Calculated properties

r²SCAN gives Ta interface diffusion at the Mo(110) ∥ TiN(111) CSL interface (Ti termination) (domain-matched at 14:13 surface unit cells, 0.8° twist, TiN carrying strains of 0.2% and -2.7%) (remark: this method missed its lab check; an idealized interface) an energy of the substitutional Ta above the most stable state of Ta there of 0.00 eV and an energy of the pair of substitutional Ta and a vacancy on Mo sites above the most stable state of Ta there of 2.86 eV.